Q: What does transition-state theory on r²SCAN+rVV10 give for the reaction C3H9Si* + H2O → C3H10OSi + H* at a full inhibitor layer of (dimethylamino)trimethylsilane (bound by SiMe3(NMe2) + H* → SiC3H9* + C2H7N; 2.8 per nm²) on amorphous SiO2 with 4.1 OH/nm² (1.45 nm² cell, gas at 10 Pa) (remark: this method missed its lab check on layers' densities and losses; one patch of a glass that a learned potential made; the slab has a lower form)?
A: The Arrhenius activation energy of the reaction from the adsorbed state (250 °C) is 1.67 eV, the log10 of the prefactor of the reaction from the adsorbed state in s⁻¹ (250 °C) is 11.5, the log10 of the rate constant of the reaction from the adsorbed state in s⁻¹ (250 °C) is -4.6, the log10 of the reverse rate constant in s⁻¹ (250 °C) is -1.4 and the log10 of the reaction probability per collision (250 °C) is -15.4.